{"compound": "amorphous indium gallium oxide with an atomic In:Ga ratio of 3:1", "system": "O atom (bonded to 2 In and 1 Ga; 4.00 Å from the defect) at an O vacancy (charge 0; the missing O was bonded to 3 In and 1 Ga; nearest metals Ga at 1.5 Å, In at 1.8 Å, In at 2.4 Å, In at 3.3 Å and Ga at 3.3 Å)", "method": "LAK on r²SCAN geometries", "remark": "such values missed their lab check; a learned potential made the glass", "quadrupole coupling C_Q of ¹⁷O [MHz]": 4.22}
{"compound": "an extra F atom in amorphous TiSi", "system": "in one cell, at the highest saddle of the easiest endless path, with nearby atoms Ti 2.10, Ti 2.12, Ti 2.19, Si 2.28 Å away, without zero-point energy", "method": "RPBE on rescaled r²SCAN geometries", "remark": "not checked against measurements; a most stable site has a host atom moved to another place, and a lower one may have been missed; for H in metallic glasses such barriers are mostly above the measured ones; a learned potential made the glass", "activation energy of diffusion [eV]": 1.78}
{"compound": "the gas-phase dissociative ionization e⁻ + Mg(tBu)Cl → MgCl⁺ + tBu + 2 e⁻", "method": "B2GP-PLYP-D3(BJ)//ωB97X-D3(BJ)", "remark": "not checked against measurements", "thermochemical threshold energy at 0 K [eV]": 9.76}
{"compound": "CCCHCHCH ring adsorbed on Al/Sc-terminated Al3Sc(111)", "method": "RPBE//rev-vdW-DF2", "remark": "the same calculation in rev-vdW-DF2 missed its lab check", "formation energy (against CH4(g) and H2(g)) [eV]": 6.77}